rutile TiO2 with 1 Ti replaced by Bi and 1 interstitial hydrogen in a supercell of 16 formula units, energetically most favorable arrangement found, stress-free (P1), referred to the ideal rutile cell with a ≤ b by PBEsol on r²SCAN+rVV10 geometries (remark: this method missed its lab check; the rutile cell can't hold a distortion that may lower it) -> optical permittivity along a 7.22, optical permittivity along b 7.28, optical permittivity along c 8.51
Nb-substituted perovskite KTaO3 (2 Nb on Ta sites per 8 formula units), Cm (No. 8), single SQS cell at zero stress, a ≤ b ≤ c in the pseudocubic setting by PBEsol (remark: the same calculation in PBEsol on the r2SCAN+rVV10 structure missed its lab check) -> optical permittivity along a 5.58, optical permittivity along b 5.58, optical permittivity along c 5.49
perovskite BaTiO3 with 6 Pb for Ba in 8 formula units, one quasi-random cell, stress-free, space group P4mm, pseudocubic axes a ≤ b ≤ c by LDA (remark: the same calculation in PBEsol on the r2SCAN+rVV10 structure missed its lab check) -> optical permittivity along a 7.35, optical permittivity along b 7.35, optical permittivity along c 6.80
perovskite CaTiO3:Ga,Ta (1 Ga_Ti + 1 Ta_Ti per 8 f.u.), stress-free P1 cell, most stable ordering found, pseudocubic frame with a ≤ b ≤ c by PBEsol on r²SCAN+rVV10 geometries (remark: this method missed its lab check) -> optical permittivity along a 5.75, optical permittivity along b 5.82, optical permittivity along c 5.73